Q: What does r²SCAN+rVV10 give for a (100)-oriented surface of orthorhombic ordered Hf0.5Ti0.5VO4 (Cmmm) (9.7 Å film)?
A: The electron work function is 6.36 eV.

Q: What does PBEsol give for a (100) film of FeNi4 (about 7 Å thick ({211} on the underlying cubic axes), with Pd for the outermost Ni)?
A: The electron work function is 4.95 eV.

Task: estimate the optPBE-vdW result for a (10-10)-oriented surface of rhombohedral Sc2Rh4ZnSn (R-3m) (5.1 Å film).
Answer: electron work function 4.09 eV

Q: What does HSE06 give for a (10-10)-oriented surface of hexagonal Nb2CuAl3 (P63/mmc) (8.8 Å film)?
A: The electron work function is 4.22 eV.

Q: What does HSE06 give for a (11-20)-oriented surface of rhombohedral Mg2YPd4Al (R-3m) (6.8 Å film)?
A: The electron work function is 3.85 eV.

Q: What does HSE06 give for a (100)-oriented surface of tetragonal BaRhIrSn2 (I-4m2) (8.9 Å film) (remark: doubtful)?
A: The electron work function is 3.79 eV.

Q: What does PBEsol give for the (100) surface of Rb2NiAs2 (Cmcm) (10.2 Å film)?
A: The electron work function is 2.67 eV.

Q: What does r²SCAN+rVV10 give for a (010)-oriented surface of monoclinic Y2CrMoCSi2 (Cm) (5.6 Å film) (remark: doubtful: the run may have ended in a false, metastable or unconverged electronic or spin state)?
A: The electron work function is 3.89 eV.

Q: What does HSE06 give for a (001)-oriented surface of monoclinic AgAuTe (C2/m) (22.2 Å film)?
A: The electron work function is 5.12 eV.

Task: estimate the PBEsol result for a (11-20)-oriented surface of rhombohedral BaAg2Al (R-3m) (11.4 Å film).
Answer: electron work function 3.35 eV

Q: What does PBEsol give for a (101) film of ScZrSe (about 10 Å thick (on the ordered crystal's own axes), with Ge for the outermost Sc)?
A: The electron work function is 4.50 eV.

Q: What does LDA give for a sheet of SnReS4 (Pmma) (2 layers)?
A: The electron work function is 3.57 eV.

Task: estimate the HSE06 result for the (110) surface of MgPt2Al (P4/mmm) (6.1 Å film).
Answer: electron work function 4.39 eV

Task: estimate the optPBE-vdW result for a (110)-oriented surface of cubic TiIrZn2 (F-43m) (8.6 Å film) (remark: doubtful: the cells may differ in a second way, such as a distortion that only some of them made, so their differences needn't come from the stated change).
Answer: electron work function 4.47 eV

Task: estimate the r²SCAN result for a (001)-oriented surface of monoclinic ordered NiGe0.5Si0.5 (P21/m) (11.3 Å film).
Answer: electron work function 4.58 eV

Q: What does r²SCAN+SOC give for the (11-20) surface of YScSe2 (R3m) (3.8 Å film)?
A: The electron work function is 3.66 eV.

Q: What does r²SCAN give for a (100)-oriented surface of tetragonal Sc2ZnAl2 (P4/mbm) (9.8 Å film)?
A: The electron work function is 3.53 eV.

Task: estimate the r²SCAN result for a (11-20)-oriented surface of hexagonal RuCoNi2 (P-6m2) (3.8 Å film) (remark: doubtful).
Answer: electron work function 4.19 eV

Task: estimate the r²SCAN result for a (110)-oriented surface of tetragonal Sc3AuAl2 (P4/mmm) (7.2 Å film).
Answer: electron work function 3.97 eV

Task: estimate the HSE12s result for the (11-20) surface of VFeSb (P63/mmc) (8.7 Å film) (remark: doubtful: the result may owe much to the strain of another method's geometry).
Answer: electron work function 4.39 eV

Task: estimate the HSE06 result for a (111)-oriented surface of cubic Y6In2C (Fm-3m) (5.6 Å film).
Answer: electron work function 3.71 eV

Q: What does r²SCAN give for a (101) film of Pt4Au (about 10 Å thick ({531} on the underlying cubic axes))?
A: The electron work function is 5.22 eV.

Task: estimate the r²SCAN+D3(BJ)-ATM result for the (100) surface of BaGa2Ge2 (I4/mmm) (8.9 Å film).
Answer: electron work function 3.83 eV

Q: What does PBEsol give for a (100) film of RbCuF3 (about 12 Å thick, with H for the outermost F)?
A: The electron work function is 4.67 eV.